[r²SCAN] Y2NiCu4Ga3 (No. 115): mean Bader basin volume (Y) = 15.6 Å³, mean Bader basin volume (Ni) = 15.6 Å³, mean Bader basin volume (Cu) = 16.1 Å³, mean Bader basin volume (Ga) = 17.4 Å³
[r2SCAN+rVV10] Fr2PdPo2 (No. 71): mean Bader basin volume (Fr) = 44.6 Å³, mean Bader basin volume (Pd) = 26.8 Å³, mean Bader basin volume (Po) = 46.3 Å³
[r2SCAN+rVV10] Ba2Al2Bi3 (No. 12): mean Bader basin volume (Ba) = 30.2 Å³, mean Bader basin volume (Al) = 18.6 Å³, mean Bader basin volume (Bi) = 49.0 Å³
[r2SCAN+rVV10] C12H16Cu3N16O2 (C2/m): mean Bader basin volume (Cu) = 12.7 Å³, mean Bader basin volume (C) = 7.6 Å³, mean Bader basin volume (O) = 12.7 Å³, mean Bader basin volume (N) = 12.0 Å³, mean Bader basin volume (H) = 6.1 Å³
[r²SCAN] Rb2HgCdF6 (No. 225): mean Bader basin volume (Rb) = 26.5 Å³, mean Bader basin volume (Hg) = 17.4 Å³, mean Bader basin volume (Cd) = 13.7 Å³, mean Bader basin volume (F) = 15.9 Å³
[r²SCAN] Sc2FePt (No. 123): mean Bader basin volume (Sc) = 10.7 Å³, mean Bader basin volume (Fe) = 21.5 Å³, mean Bader basin volume (Pt) = 25.6 Å³
[r²SCAN] Sc3CuAl3Sn2 (No. 189): mean Bader basin volume (Sc) = 12.4 Å³, mean Bader basin volume (Cu) = 24.0 Å³, mean Bader basin volume (Al) = 14.4 Å³, mean Bader basin volume (Sn) = 34.8 Å³
[r²SCAN] MgRh4Zn2Al (No. 123): mean Bader basin volume (Mg) = 4.9 Å³, mean Bader basin volume (Rh) = 19.1 Å³, mean Bader basin volume (Zn) = 10.9 Å³, mean Bader basin volume (Al) = 5.5 Å³
[r²SCAN] Y3PdAg (No. 2): mean Bader basin volume (Y) = 19.8 Å³, mean Bader basin volume (Pd) = 33.0 Å³, mean Bader basin volume (Ag) = 34.9 Å³
[r2SCAN+rVV10] AgIBr (P-1): mean Bader basin volume (Ag) = 20.1 Å³, mean Bader basin volume (I) = 39.8 Å³, mean Bader basin volume (Br) = 30.9 Å³
[r²SCAN] TiAu2Zn (No. 225): mean Bader basin volume (Ti) = 9.9 Å³, mean Bader basin volume (Au) = 21.4 Å³, mean Bader basin volume (Zn) = 12.1 Å³
[r²SCAN] Sc4GaCSb (No. 63): mean Bader basin volume (Sc) = 12.0 Å³, mean Bader basin volume (Ga) = 36.9 Å³, mean Bader basin volume (C) = 16.3 Å³, mean Bader basin volume (Sb) = 40.3 Å³